First-principles data

| Compound | Case | Functional | Remark | log10(uptake rate on H-terminated Si / uptake rate on SiO$_2$) at 150 °C (lower bound) | Upper limit at 150 °C of log10(uptake rate on H-terminated Si / uptake rate on SiO$_2$) |
|---|---|---|---|---|---|
| H-terminated Si(100)-(2×1) (one H per dimer atom) vs. a-SiO$_2$ (4.1 OH/nm²) | initial uptake of tricarbonyl(trimethylenemethane)ruthenium after the inhibitor acetic acid (100 Pa; a full layer wherever it stays), P$_{prec}$ = 10 Pa | transition-state theory on optB88-vdW//r2SCAN+rVV10 (no better than guessing on published processes) | r2SCAN+rVV10 missed its lab check on sticking probabilities; first steps on ideal surfaces, not a film's selectivity; one patch of a glass that a learned potential made; the limits are for a further step that takes 1 s or no time; the reference surface relaxed to a lower form; the slab has a lower form; this approach missed its lab check on selectivity; uptake on H-terminated Si is rough; uptake on SiO2 may be too high | 0.4 | 1.9 |